Computed values

crystal & system & theory & remark & result \\
\hline
La on Hf's site near the interface of amorphous HfO2 on amorphous InGaZn4O7 & 0.8 Å into the amorphous HfO2 from interface 1, at a site bonded to 5 O & HISS & one site in one model; involves a charge at which the stack's own anions bond to each other; the same calculation in HSE06 missed its lab check & effective correlation energy U (negative for negative-U behavior), charge state 0 -1.46 eV \\
DMAS on bare Cu(110) & not dissociated, surface concentration 0.93E14 cm-2 & rev-vdW-DF2 & at best metastable, as a reacted form is lower in r2SCAN+rVV10 & shortest H-Cu bond length between adsorbate and surface 1.63 Å \\
heterobilayer of parallel GaSe-type AlS stacked on HfS2 in the AbC BccB configuration & site letters run upward, cations lowercase and anions uppercase, layers constrained to equal in-plane lattice constants & optB86b-vdW & not checked against measurements & E_VBM − E_vac (top side) -6.287 eV; EC − E_vac,top -5.317 eV \\
amorphous oxide of In and Zn in the atomic ratio 1:2 & O atom (neighbours Zn at 1.86 Å (which has 4 O), Zn at 1.90 Å (4 O), Zn at 1.90 Å (4 O)), quenched structure 6, no defects, broadening of 1 eV, energy axis shifted so the ZnO peak matches experiment & r2SCAN with a full core hole & not checked against measurements; a learned potential made the glass & maximum cross-section σ_max of the 1st of 3 O K-edge absorption peaks 0.90 Mb; cross section at the 2nd of 3 maxima in the O K-edge NEXAFS 0.77 Mb; peak absorption cross section σ_peak at the oxygen K edge (3rd peak out of 3) 0.55 Mb \\